First-principles data

MgSc5Cu3Ni3 in Imm2 / HSE06 / theoretical energy band gap: 0.00 eV
Mg$_5$Pt$_3$ in I4/mcm / LDA (remark: doubtful: it includes the strain energy of another functional's geometry) / E$_{form}$: -0.69 eV atom⁻¹
Ti$_5$Mo$_5$Ge$_3$Si$_3$ in Cm / PBEsol / density of states within about 0.4 eV of the Fermi energy: 0.575 states/eV per atom
brownmillerite-type Sr$_2$In$_2$O$_5$, $\mathrm{P_{O}}$ defect (site 1 of 3), 1 in 20 / r2SCAN / unit cell dimension a: 16.23 Å / b: 6.062 Å / c: 5.897 Å / average nearest-neighbor distance at the 2-coordinate dopant site: 2.492 Å / volume change per atom: 2.739 %
Co$_2$Ni$_3$Al$_2$ in C2/m, (100) surface, 11.2 Å film / r2SCAN (remark: doubtful) / work function: 4.25 eV
TaWMo5 in I4mm, neutral Mo-on-Ta antisite, 35-atom cell / r2SCAN+SOC / density of states within about 0.4 eV of the Fermi energy: 0.473 states/eV per atom
La$_4$SbSe$_2$S in Fmmm / PBEsol / E$_{form}$: -1.85 eV atom⁻¹
CaNiSb$_2$ in P4/nmm, (100) surface, 4.3 Å film / mBEEF / work function: 4.66 eV
La$_4$Pt$_4$MgIn in P4/m / r2SCAN / density of states within about 0.4 eV of the Fermi energy: 0.633 states/eV per atom
ScPd$_7$Ga$_2$ in I4/mmm / PBEsol / C33: 200.1 GPa / C44: 57.58 GPa / ν (Hill average): 0.355 / polycrystalline P-wave velocity: 4.811 km/s / polycrystalline shear wave velocity: 2.281 km/s / θ$_D$ from the mean sound velocity: 304.8 K
UTi2O6 in C2/m, (010) surface, 5.6 Å film / EV93 (remark: doubtful) / density of states within about 0.2 eV of the Fermi energy: 0.374 states/eV per atom / spin polarization P close to the Fermi level: 96.71 %
CaNiGa$_4$ in Pmma / optB88-vdW / density of states within about 0.4 eV of the Fermi energy: 0.317 states/eV per atom
Pb3Cd3S5Se in P1, neutral Pb-on-S antisite (site 3 of 5), 24-atom cell, from the pure elements / PET-OMAD-S (machine-learned potential) / defect formation enthalpy ΔH$_f$: 2.72 eV
Ti$_2$Mo$_6$CN$_3$ in C2, neutral $\mathrm{O_{i}}$ defect, 36-atom cell, from the pure elements / PBEsol / defect formation enthalpy ΔH$_f$: -2.19 eV
Sc2S3 in P-3m1, sheet, 3 layers / rMS-RPBEl / theoretical energy band gap: 2.14 eV; vs lab value: bulk Sc2S3 (Fddd): band gap = 2.8 eV
Cu3SbS4 in Pmn21, Pd substituting for Sb, 1 in 4 / HSE06 / density of states within about 0.4 eV of the Fermi energy: 0.180 states/eV per atom
NbVB in I4/mmm, (001) surface, 13.0 Å film / r2SCAN / work function: 3.57 eV
Ni6InGa in P4/mmm, neutral In-on-Ni antisite (next to 4 In and 8 Ni), 32-atom cell / PBEsol / density of states within about 0.4 eV of the Fermi energy: 0.971 states/eV per atom / spin polarization P close to the Fermi level: -17.89 % / largest local spin magnetic moment μ$_{spin}$: 0.261 Bohr magnetons
galena (PbS) in Fm-3m, Nb substituting for Pb, 1 in 16 / HSE06 (remark: doubtful: it includes the strain energy of another functional's geometry) / substitution energy E$_{sub}$: 0.82 eV
CsHf2Br9 in P2/c, Te substituting for Br (site 2 of 5), 1 in 36 / DD-PBE0 / theoretical widest DOS gap near the Fermi level E$_F$: 2.846 eV / theoretical energy gap between occupied and unoccupied states: 2.846 eV / net μ$_{spin}$ per cell: 1 Bohr magnetons / largest local spin magnetic moment μ$_{spin}$: 0.605 Bohr magnetons
Ag$_2$SiTe$_3$ in Imm2 / mBEEF (remark: doubtful: it includes the strain energy of another functional's geometry) / E$_{form}$: -0.13 eV atom⁻¹
α-ZrSi in Pnma, (110) surface, 8.3 Å film / LDA / theoretical energy band gap: 0.00 eV; vs lab value: bulk ZrSi (B27, Pnma): band gap = 0 eV (metallic, no gap)
Sr$_2$Cu in Pnma, (010) surface, 8.6 Å film / SOGGA (remark: doubtful: it includes the strain energy of another functional's geometry) / surface formation energy: 0.61 J/m2
Ti$_2$VO$_4$ in Fdd2, (100) surface, 4.7 Å film / PBEsol / total magnetic moment per atom: 0.00 Bohr magnetons per atom